Simulation summary

formula & symmetry & case & functional & remark & formation energy [eV] \\
\hline
intermetallic NiZnGa & Pmmm & neutral zinc interstitial (Znᵢ), 36-atom supercell, referenced to the pure elements & SevenNet-0 (machine-learned potential) & - & -0.14 \\
Nb₄Ta₄CN₃ & P3m1 & neutral nitrogen vacancy (V_N) (site 1 of 3), 48-atom supercell, referenced to the pure elements & DFT-HSE06 & doubtful: it includes the strain energy of another functional's geometry & 2.99 \\